CaCrLaO<sub>6</sub>Ti (Pc, No. 7) by r2SCAN+U → modulus of rigidity 103 GPa, E-modulus 262 GPa, Poisson's ratio σ 0.27, ρ 5.40 g/cm3, bulk modulus B 190 GPa, universal anisotropy factor A<sub>U</sub> 0.04